Simulation summary

At the CCSD(T)//ωB97X-D3(BJ) level, ion-pair production in the gas phase (e + PO(OH) → PO⁺ + OH⁻ + e) (remark: not checked against measurements) shows a thermochemical threshold Eth(0 K) of 11.30 eV.
At the DFT-PBEsol level, Ca-doped antipolar orthorhombic Pbca ZrO2 with 3.12% Ca on the cation sites and 1.56% charge-compensating O vacancies on the O sites (in-plane lattice fixed to the polar phase's (111) plane at -1% biaxial strain, most stable orientation of this phase, one Zr31CaO63 special quasirandom structure) (remark: not checked against measurements) shows a pseudocubic lattice parameter, shortest axis of 5.018 angstrom, a middle pseudocubic lattice parameter of 5.076 angstrom and a largest pseudocubic lattice parameter of 5.238 angstrom.
At the PBEsol on r2SCAN+rVV10 geometries level, a shorted capacitor of polar (Pca21) Hf0.5Zr0.5O2 (001) between Mo(110) electrodes (8 cation planes thick, ordered alloy, bcc Mo strained to fit the film, abrupt single-domain model, polarization counted from cubic fluorite, with 1/2 O removed and 1/2 F added for each outermost cation at its top interface) (remark: not checked against measurements) shows a ΦBn(P↑) − ΦBn(P↓), averaged over both interfaces of 0.08 eV and a [E(P↑) − E(P↓)]/A of -0.14 J/m².
According to r2SCAN+SOC + Boltzmann transport, ZrAu3 in Pmmn (a < b setting) (remark: the same calculation in r2SCAN missed its lab check) has an a-axis electron mean free path at 295 K, ρλ/ρph of 4.79 nm, a phonon-limited electron mean free path at 295 K along the b axis, calculated as ρλ divided by the phonon-limited resistivity of 4.05 nm, an electron mean free path λ along c at 295 K, from the ρλ product and the phonon-limited resistivity of 4.18 nm, a current-weighted electron mean free path along the a axis at 295 K of 5.23 nm, an electron mean free path along [010], weighted by contribution to the current, at 295 K of 4.62 nm and an electron mean free path along [001], weighted by contribution to the current, at 295 K of 4.60 nm.